[rev-vdW-DF2] WMoTe4 (No. 31): density of states within about 0.4 eV of the Fermi level = 0.303 states/eV per atom
[optB88-vdW] Mg2Y Laves phase, neutral Mg vacancy (site 1 of 2), 36-atom supercell: density of states within about 0.4 eV of the Fermi level = 1.123 states/eV per atom
[GGA-PBE] L12 AgPt3 (Pm-3m): density of states within about 0.4 eV of the Fermi level = 0.901 states/eV per atom
[GGA-PBE] C15 TaCo2: density of states within about 0.4 eV of the Fermi level = 1.436 states/eV per atom, spin polarisation near the Fermi level = -14.34 %, largest spin moment on one atom = 0.393 μB
[GGA-PBEsol] WMoN2 (P3m1), neutral W vacancy (site 1 of 2), 32-atom cell: density of states within about 0.4 eV of the Fermi level = 0.398 states/eV per atom
[GGA-PBE] Ta4SiC3 (Pm-3m): density of states within about 0.4 eV of the Fermi level = 0.374 states/eV per atom, energy of mixing from TaC and TaSi in the Fm-3m structure = 365.1 meV/atom
[GGA-PBEsol] LuScFe4O8 (No. 12), neutral interstitial Lu, 28-atom supercell (remark: not the ground state): density of states within about 0.4 eV of the Fermi level = 0.431 states/eV per atom, spin polarisation near the Fermi level = -46.61 %, net spin moment of the cell = 28.98 μB, largest spin moment on one atom = 3.375 μB
[r2SCAN+SOC] D023 HfAl3, Sc-on-Hf substitution, 1 in every 10 substituted: density of states within about 0.4 eV of the Fermi level = 0.260 states/eV per atom
[DFT-LDA] Pd2SiGe (No. 26): density of states within about 0.4 eV of the Fermi level = 0.272 states/eV per atom
[GGA-PBE] SrRuO3 (Pnma): density of states within about 0.4 eV of the Fermi level = 0.830 states/eV per atom
[DFT-LDA] beta-TiCl3 (No. 193), Ru-on-Ti substitution, 1 in every 6 substituted (remark: doubtful): density of states within about 0.4 eV of the Fermi level = 0.525 states/eV per atom
[r²SCAN] MoB2 (P63/mmc), C substituting for B (site 2 of 3), 12.5% C: density of states within about 0.4 eV of the Fermi level = 0.404 states/eV per atom
[r²SCAN] HfTiN2 (No. 123): density of states within about 0.4 eV of the Fermi level = 0.413 states/eV per atom, shear modulus (Hill average) = 182.7 GPa, Young's modulus (Hill average) = 450.8 GPa, energy of mixing from TiN and HfN in the Fm-3m structure = 27.12 meV/atom, Poisson's ratio (Hill average) = 0.234, longitudinal speed of sound in a polycrystal = 7.289 km/s
[GGA-PBEsol] RhCo2Ni (No. 25): density of states within about 0.4 eV of the Fermi level = 1.163 states/eV per atom, spin polarisation near the Fermi level = -40.44 %, largest spin moment on one atom = 1.843 μB
[r²SCAN] K (No. 229): density of states within about 0.4 eV of the Fermi level = 0.739 states/eV per atom
[r2SCAN+rVV10] TaMoSe2S2, sheet: density of states within about 0.4 eV of the Fermi level = 0.466 states/eV per atom, energy of mixing from TaMoSe4 and TaMoS4 as such sheets = -3.980 meV/atom
[GGA-PBE] CSi7 (No. 38), P-on-C substitution, 1 in every 4 substituted: density of states within about 0.4 eV of the Fermi level = 0.105 states/eV per atom
[GGA-PBE] MoCrAl (No. 107) (remark: doubtful): density of states within about 0.4 eV of the Fermi level = 0.785 states/eV per atom
[GGA-PBE] ZrTaSi2 (No. 166), neutral Si vacancy, 28-atom supercell: density of states within about 0.4 eV of the Fermi level = 0.444 states/eV per atom
[r²SCAN] RuNi3Si8 (Cmmm): density of states within about 0.4 eV of the Fermi level = 0.223 states/eV per atom
[r²SCAN] Pt2Ga3 (No. 164): density of states within about 0.4 eV of the Fermi level = 0.212 states/eV per atom
[r²SCAN] AuCu3-type YSn3 (Pm-3m), neutral Sn interstitial, 32-atom cell: density of states within about 0.4 eV of the Fermi level = 0.490 states/eV per atom
[GGA-PBE] TaNb3C4 (P-6m2), Sb substituting for Nb (site 2 of 2), 1 in 12: density of states within about 0.4 eV of the Fermi level = 0.343 states/eV per atom
[rVV10] WZrSeTe3 (No. 156), neutral W vacancy, 24-atom supercell: density of states within about 0.4 eV of the Fermi level = 0.665 states/eV per atom
[GGA-PBEsol] HfTa2C3 (No. 139), O-on-C substitution (next to 4 Hf and 2 Ta), 1 in every 15 substituted: density of states within about 0.4 eV of the Fermi level = 0.278 states/eV per atom
[GGA-PBEsol] Zn3Ti2Ge3 (C2/m), Ga substituting for Zn (next to 2 Ge, 4 Ti and 6 Zn), 11.1% Ga: density of states within about 0.4 eV of the Fermi level = 0.391 states/eV per atom
[BLYP] HfV2H4 (No. 88): density of states within about 0.4 eV of the Fermi level = 0.515 states/eV per atom
[GGA-PBE] WTiC2 (No. 166), neutral antisite W on the Ti sublattice, 28-atom supercell: density of states within about 0.4 eV of the Fermi level = 0.357 states/eV per atom
[r²SCAN] Pt3Ag2 (No. 12), Cd-on-Ag substitution, doped with 25% cadmium: density of states within about 0.4 eV of the Fermi level = 0.680 states/eV per atom
[AM05] PdNiGeSi (No. 4), Cu-on-Ni substitution, 1 in every 8 substituted: density of states within about 0.4 eV of the Fermi level = 0.350 states/eV per atom
[optB88-vdW] HfTaSi2 (No. 123): density of states within about 0.4 eV of the Fermi level = 0.496 states/eV per atom
[PBE+D3(BJ)] TaNbW2S8 (No. 25), Bi-on-S substitution (next to 1 Ta and 2 W), doped with 12.5% bismuth: density of states within about 0.4 eV of the Fermi level = 0.391 states/eV per atom